First-principles data

Compound	Symmetry	Case	Theory	Remark	Result	measured
dhcp metallic silver	-	(0001) facet, thickness t = 11.7 Å	GGA-PBE	-	average DOS within approximately ±0.2 eV of the Fermi level 0.285 states/eV per atom	-
ZrSnS4	P2/m	sheet, 2 layers	r²SCAN+D3(BJ)	-	valence band maximum below the vacuum level 6.91 eV	-
c-elemental silicon	-	(111) facet, 12.6 Å thick hydrogen-passivated film	DFT-LDA	-	valence band maximum below the vacuum level 4.86 eV	-
GaAl$_{2}$As$_{3}$	P3m1, No. 156	(11-20) facet, thickness t = 4.0 Å	HSE06@PBE	-	calculated band gap E$_{g}$ 2.47 eV	-
CaMg3	Fm-3m	Cd substituting for Mg (next to 8 Mg), 1 in 24	PET-OMAD-S (machine-learned potential)	-	substitution energy E$_{sub}$ -0.27 eV	-
LiNO2	Imm2, #44	-	GW (G₀W₀@PBE)	-	calculated band gap E$_{g}$ 5.55 eV	-
Pb$_{4}$Te$_{3}$Se	Pm-3m, No. 221	-	PW91	-	atomic volume 33.9 A^3/atom	-
normal spinel magnesium orthostannate	-	-	GGA-PBEsol	-	a-axis lattice constant 8.581 Å	a = 8.6 Å (H1_1 (spinel type), diffraction)
rutile HfO2	P42/mnm	(001) surface, 4.8 Å film	revTPSS	-	valence band maximum below the vacuum level 4.68 eV	-
In$_{6}$P$_{5}$As	C222, No. 21	neutral P vacancy defect (site 3 of 3), relative to the pure elements, supercell of 24 atoms	GGA-PBE	-	energy of formation 2.37 eV	-
NbWS$_{3}$Te	P3m1, No. 156	substitutional In on the W site, sublattice concentration 1/4	PBE+D3(BJ)	-	a-axis lattice constant 3.385 Å; c-axis lattice parameter 12.32 Å; average distance from the dopant site to its 6 nearest neighbors 2.600 Å; relative variation of the volume per atom 6.189 %	-
MoReS2Se2	Cm	sheet, 1 layer	PBE+D3(BJ)	-	cleavage energy E$_{cl}$ 0.63 J m⁻²	-
Ag$_{3}$Pt	Pm-3m, No. 221	-	GGA-PBE	doubtful	average DOS within approximately ±0.2 eV of the Fermi level 0.287 states/eV per atom	-
LiBGeO$_{4}$	I-4, No. 82	(100) facet, thickness t = 9.1 Å	GGA-PBE	-	electron affinity (EA) 3.85 eV	-
HgMgS$_{2}$	P3m1, No. 156	-	GGA-PBE	-	a-axis lattice constant 4.149 Å; c-axis lattice parameter 6.709 Å	-
GdAgS$_{2}$	R3m, No. 160	-	GGA-PBE	-	a-axis lattice constant 4.422 Å; c-axis lattice parameter 19.11 Å; crystallographic density D$_{x}$ 5.069 g cm⁻³; average nearest-neighbor distance 2.581 Å; shortest interatomic contact 2.544 Å	-